First-principles data

At the r2SCAN level, tetragonal InScSr (P4/nmm, No. 129) shows a L* (CIELAB colour) of 74, a CIELAB a* (+ red, − green) of -1, a b* (CIELAB color) of -3 and a CIE 1976 a,b chroma of 3. According to r2SCAN, Li3N-type sodium nitride has a L* (CIELAB colour) of 55, a CIELAB a* (+ red, − green) of 10, a b* (CIELAB color) of -19 and a CIE 1976 a,b chroma of 22. At the r2SCAN level, La2RhAuC (P4/mmm) shows a L* (CIELAB colour) of 79, a CIELAB a* (+ red, − green) of -4, a b* (CIELAB color) of 8 and a CIE 1976 a,b chroma of 8. At the r2SCAN level, hexagonal PtTi5Sb3 (P63/mcm, No. 193) shows a L* (CIELAB colour) of 75, a CIELAB a* (+ red, − green) of 0.00, a b* (CIELAB color) of 6 and a CIE 1976 a,b chroma of 6. According to r2SCAN, rhombohedral SnGa8Ag6 (R-3, No. 148) has a L* (CIELAB colour) of 92, a CIELAB a* (+ red, − green) of 0.00, a b* (CIELAB color) of 2 and a CIE 1976 a,b chroma of 2. At the r2SCAN level, orthorhombic Pt3LaGe (Cmcm, No. 63) shows a L* (CIELAB colour) of 75, a CIELAB a* (+ red, − green) of 2, a b* (CIELAB color) of 0.00 and a CIE 1976 a,b chroma of 2. According to r2SCAN, hexagonal Sn3Ir2NiLa3 (P-62m, No. 189) has a L* (CIELAB colour) of 75, a CIELAB a* (+ red, − green) of 3, a b* (CIELAB color) of -1 and a CIE 1976 a,b chroma of 3. According to r2SCAN, Mg3RuPd2Sn3 (P-62m) has a L* (CIELAB colour) of 74, a CIELAB a* (+ red, − green) of 1, a b* (CIELAB color) of -1 and a CIE 1976 a,b chroma of 1. According to r2SCAN, orthorhombic Ga2Pd8Ge (Immm, No. 71) has a L* (CIELAB colour) of 83, a CIELAB a* (+ red, − green) of 0.00, a b* (CIELAB color) of 4 and a CIE 1976 a,b chroma of 4. At the r2SCAN level, cubic PbPu3H (Pm-3m, No. 221) shows a L* (CIELAB colour) of 77, a CIELAB a* (+ red, − green) of 2, a b* (CIELAB color) of 7 and a CIE 1976 a,b chroma of 7. At the r2SCAN level, Sr2Rh3 (Cmce) shows a L* (CIELAB colour) of 79, a CIELAB a* (+ red, − green) of -1, a b* (CIELAB color) of 1 and a CIE 1976 a,b chroma of 2. At the r2SCAN+rVV10 level, trigonal PbCs2As2S6 (P-3m1, No. 164) shows a L* (CIELAB colour) of 50, a CIELAB a* (+ red, − green) of 6, a b* (CIELAB color) of 1 and a CIE 1976 a,b chroma of 6. At the r2SCAN level, tetragonal PdTh2 (I4/mcm, No. 140) shows a L* (CIELAB colour) of 88, a CIELAB a* (+ red, − green) of -1, a b* (CIELAB color) of 3 and a CIE 1976 a,b chroma of 3. According to r2SCAN, KPt5Ge2 (Immm) has a L* (CIELAB colour) of 79, a CIELAB a* (+ red, − green) of 1, a b* (CIELAB color) of -2 and a CIE 1976 a,b chroma of 3. According to r2SCAN, PrRuSi2 (P21/m) has a L* (CIELAB colour) of 72, a CIELAB a* (+ red, − green) of -2, a b* (CIELAB color) of 2 and a CIE 1976 a,b chroma of 3. According to r2SCAN, orthorhombic AlZnAg5 (Cmcm, No. 63) has a L* (CIELAB colour) of 88, a CIELAB a* (+ red, − green) of -1, a b* (CIELAB color) of 4 and a CIE 1976 a,b chroma of 4.